First-principles data

formula & space group & functional & remark & result \\
\hline
Fe$_2$NiCu & Pmmm, #47 & DFT-r2SCAN & - & intraband plasma frequency 6.67 eV; root mean square (RMS) electron velocity on the Fermi surface 6.36 ×10⁵ m/s; ρ$_{0λ}$ product 8.46 ×10⁻¹⁶ Ω m²; lowest plasma frequency ω$_p$ 6.31 eV; largest principal plasma frequency 6.86 eV; resistivity × MFP along the best axis 7.15 ×10⁻¹⁶ Ω m² \\
Y$_4$NiRh & C2/c, #15 & DFT-r2SCAN & - & wavelength at the reflectance minimum 470 nm; reflectivity at the dip wavelength 45 % \\
K$_3$MgH$_5$ & I4/mcm, #140 & r2SCAN shifted to the HSE06 gap & - & E$_{onset}$ (direct absorption, α = 1/μm) 4.51 eV; calculated absorption onset energy minus bandgap 0.08 eV; E$_{onset}$ (direct absorption, α = 10/μm) 5.09 eV; α at 589 nm (direct transitions only) 0.00 per μm; maximum theoretical PV efficiency for a 0.5-micrometer-thick absorber (direct absorption only) 0.0 % \\
YBiF$_6$ & Fm$\bar{3}$m, #225 & DFT-r2SCAN & - & mean atomic volume 22 Å³ per atom \\
SrSi$_6$ & Cmcm, #63 & DFT-r2SCAN & - & B$_0$ 81 GPa \\
YPt$_2$Cu$_3$ & P6/mmm, #191 & DFT-r2SCAN & - & density of states at the Fermi energy including spin-orbit interaction 0.27 per eV per atom; cohesive energy including spin-orbit coupling 4.92 eV/atom \\
Bi$_2$CoO$_6$ & Pnnm, #58 & DFT-HSE06 & - & bandgap calculated with spin–orbit coupling (SOC) 0.00 eV \\
La2Pt4SnSi3 & P-4m2 & DFT-r2SCAN & - & ΔE$_f$ -1.1 eV/atom \\
MoMn$_3$Ga$_2$C$_2$ & P3m1, #156 & DFT-r2SCAN & - & maximum ρλ over the transport axes 64.6 ×10⁻¹⁶ Ω m² \\
SrCaAuZn & Amm2, #38 & DFT-r2SCAN & - & Au 5d electron count per atom (filled states) 9.8; Au 5d-band center vs. E$_F$ (occupied states) -4.83 eV; Zn 3d electron count per atom (filled states) 10; Zn 3d-band center vs. E$_F$ (occupied states) -7.50 eV \\
Ni$_4$Rh$_4$Ga & I4/mmm, #139 & DFT-r2SCAN & - & density of states at the Fermi energy 1.26 per eV per atom \\
CaAgGa & Imm2, #44 & DFT-r2SCAN & - & Ca 3d projected DOS at the Fermi level (states/eV per Ca atom) 0.34; Ag 4d projected DOS at the Fermi level (states/eV per Ag atom) 0.051; Ga 4s projected DOS at the Fermi level (states/eV per Ga atom) 0.040; Ga 4p projected DOS at the Fermi level (states/eV per Ga atom) 0.66 \\
ordered YMg$_{0.5}$Zn$_{0.5}$ & P4/mmm, #123 & DFT-r2SCAN & - & Y-site V$_{zz}$ -0.02 ×10²¹ V/m²; Mg-site V$_{zz}$ -0.14 ×10²¹ V/m²; asymmetry parameter of the electric field gradient at Mg 0.00; Mg quadrupolar coupling magnitude 0.674 MHz; highest-frequency Mg NQR line 0.202 MHz; Zn-site V$_{zz}$ -0.34 ×10²¹ V/m² \\
YNiCuAl & R3m, #160 & DFT-r2SCAN & metallic, and in good metals electrons carry most of the heat & Pugh's ductility index (B/G) 2.09; longitudinal sound velocity 5.10 km s⁻¹; transverse acoustic velocity 2.75 km s⁻¹; mean sound velocity v$_m$ 3.07 km s⁻¹; Θ$_D$ 355 K; lower limit of lattice thermal conductivity 0.89 W/m·K \\
C14H8Mn2N12W & P-1 & r2SCAN+rVV10 & - & average electron effective mass 3.30 m0 \\
Ag$_2$SeBr$_8$ & P$\bar{1}$, #2 & r2SCAN+rVV10 & - & average electron effective mass 0.78 m0 \\